Calculations on substitutional N on an O site near the amorphous Al2O3/amorphous In3GaZn2O8 interface (at a depth of 0.2 Å in amorphous Al2O3 from interface 1, 3-fold coordinated by Al) with HISS (remark: one site in one model; shallow levels aren't counted) yield a stable charge state q at EF = EV (amorphous In3GaZn2O8) of 2 e and a stable charge q with the Fermi energy at the amorphous In3GaZn2O8 conduction-band edge of -1 e.
Calculations on an O vacancy with 2 N in place of 2 O beside it near the interface of amorphous HfO2 on amorphous In3GaZn2O8 (0.5 Å into the amorphous In3GaZn2O8 from interface 1) with HSE (remark: one site in one model; shallow levels aren't counted; involves a charge at which two N have bonded as N2 or its anion; the defect moves or rebonds away from this site) yield a stable charge state q at EF = EV (amorphous In3GaZn2O8) of 6 e and a stable charge q with the Fermi energy at the amorphous In3GaZn2O8 conduction-band edge of 5 e.